First-principles data

| crystal | symmetry | case | theory | remark | result |
|---|---|---|---|---|---|
| Zr2InC MAX phase | - | (11-20) face, film thickness 8.3 Å | DFT-PBEsol | - | surface formation energy 2.18 J m-2 |
| alpha-AgGaO2 | R-3m | neutral O interstitial, 28-atom cell | rSCAN | - | M_tot per cell 2 Bohr magnetons; maximum local spin moment 0.642 Bohr magnetons |
| RhCo2 | - | thin film exposing the (001) face, ~12 Å thick ({110} of the parent cubic lattice), outermost Co replaced by Fe | DFT-PBEsol | - | work function φ 4.05 eV |
| nickel disilicide | Fm-3m | (111) face, film thickness 9.4 Å | LDA (VWN) | - | D(E) averaged from about 0.2 eV below to about 0.2 eV above EF 0.329 states/eV per atom |
| Ti4Nb3Al9 | P4/mmm | neutral Ti on the Al site (next to 8 Al and 4 Ti), 32-site supercell | DFT-r2SCAN | - | average nearest-neighbor outward relaxation at the defect site 0.023 Å; greatest distance moved by any host atom 0.104 Å |
| HfZrTi2O8 | P2 | - | TPSS | doubtful: it includes the strain energy of another functional's geometry | E_f -3.28 eV atom⁻¹ |
| Mo2P2O | R-3m | (0001) surface, 12.4 Å film | DFT-PBE | doubtful: it includes the strain energy of another functional's geometry | surface formation energy 0.59 J m-2 |
| Co4GeSi3 | R3 | - | DFT (LDA) | - | a 6.216 Å; c-axis length 7.659 Å |